gallium zinc oxide (amorphous, 1 Ga per 1 Zn), O atom (neighbours Zn at 1.96 Å (which has 4 O), Zn at 1.98 Å (4 O), Zn at 2.02 Å (4 O), Zn at 2.09 Å (5 O)), melt-quench model no. 2, without defects by LAK ΔSCF on r2SCAN geometries (remark: not checked against measurements; a learned potential made the glass) → EB(O 1s) − ⟨EB(O 1s, defect-free film)⟩ -0.57 eV